| Crystal | Symmetry | Theory | Result |
|---|---|---|---|
| tetragonal Au4MgY2Si3 | P-4m2, no. 115 | r2SCAN | states at the Fermi level per eV per atom of its element (Y 4d) 0.57; states at the Fermi level per eV per atom of its element (Au 5d) 0.075; states at the Fermi level per eV per atom of its element (Si 3p) 0.27 |
| tetragonal Bi2SnPd7As2 | I4/mmm, no. 139 | r2SCAN | field gradient Vzz (As) -9.48 ×10²¹ V/m²; field gradient's asymmetry (As) 0.00; quadrupole coupling size (As) 71.3 MHz; highest NQR line (As) 35.6 MHz |
| orthorhombic MnP3 | Pnma, no. 62 | r2SCAN | shear modulus 93.4 GPa; Young's modulus 218 GPa; Poisson ratio 0.17; density 4.18 g/cm³; hydrostatic bulk modulus 98.0 GPa; universal anisotropy index 1.6 |
| PdMo(NH3)4O4 | I41/amd | r2SCAN+rVV10 | energy above hull 0.0 meV/atom; cohesive energy 3.94 eV/atom; density 2.63 g/cm³ |